- SrMgSi4 (space group P6/mmm, hexagonal): vdW-DF-cx ΔEf -0.18 eV atom⁻¹
- Rb4KNaLi2Te4 (space group I-42m, tetragonal): DFT-PBEsol bulk elastic modulus 17 GPa
- YZrGe (space group P4/nmm, tetragonal): DFT-PBEsol elastic modulus C33 184.4 GPa, elastic modulus C44 49.13 GPa, νH 0.279, aggregate compressional wave velocity VP 4.893 km/s, vt (polycrystal) 2.709 km/s, θD^el 318.9 K
- Cu2Sn2Te3 (space group P21/c), at 4 GPa: DFT-HSE06 calculated bandgap energy 0.00 eV